Calculated properties

HSE06 on r2SCAN geometries gives a Ga atom (neighbours O at 1.83, 1.85 and 1.90 Å; H at 1.60 Å; nearest metal Zn at 3.13 Å; 1.6 Å from the defect) at an O vacancy holding one H (charge +1; as H on metal; the missing O was bonded to 2 In, 1 Ga and 1 Zn; nearest metals Ga at 1.8 Å, Zn at 2.0 Å, In at 2.5 Å, In at 3.1 Å and In at 3.7 Å) in amorphous InGaZnO4 of low density (5.24 g/cm³) (remark: such values missed their lab check; a learned potential made the glass) a ⁷¹Ga quadrupole coupling C_Q (eQV_zz/h) of -19.8 MHz and a quadrupole asymmetry parameter η of 0.80.